Simulation summary

Zn2In2O5 (R3m), (11-20) surface, 6.9 Å film by HSE06 hybrid DFT → ionization potential 6.63 eV